Calculated properties

Ti2Ag (I4/mmm), -2% [100] uniaxial strain by HSE → volume 17 Å3/atom